Computed values

With PBEsol, we obtain for rhombohedral Pb4Sn3Se2Te5 in R3m an average volume per atom of 31 Å^3/atom.

Calculations on rhombohedral La2NiVO6 in R-3 (at 1.5 GPa) with LDA yield an average DOS within approximately ±0.2 eV of the Fermi level of 0.493 states/eV per atom, a DOS spin polarization near E_F of -98.19 % and a largest on-site spin moment of 1.282 Bohr magnetons.

Calculations on tetragonal CdZnPbSe4 in I-4 with PET-OMat-S (machine-learned potential) yield a bulk modulus K of 25 GPa.

With optB86b-vdW, we obtain for tetragonal V6Zn2N in P4/mmm an average DOS within approximately ±0.2 eV of the Fermi level of 0.899 states/eV per atom.